Task: estimate the DFT-r2SCAN result for a Sr dopant on an In site (site 1 of 3) in Pt3In2 in P6_3/mmc (on 1 of 16 sublattice sites) (remark: doubtful).
Answer: energy of substitution 0.28 eV